PbScIn$_9$Hf(BO$_3$)$_{12}$ (P3); r2SCAN; density 5.55 g/cm³; energy above competing phases 9 meV/atom; cohesive energy 5.96 eV/atom
Ba$_2$IrPtSi$_2$ (Cmc2$_1$); r2SCAN; density 7.48 g/cm³; cohesive energy 5.31 eV/atom; states at Fermi level 0.385 per eV per atom
Co6Ir2Ga7Al2 (P-3m1); PBEsol; density 9.88 g/cm³; energy above competing phases 58 meV/atom; states at Fermi level 0.31 per eV per atom
GdIn$_{17}$Ga$_{18}$As$_{36}$ (P$\bar{4}$m2); r²SCAN+rVV10; density 5.51 g/cm³; energy above competing phases 52 meV/atom; cohesive energy 3.36 eV/atom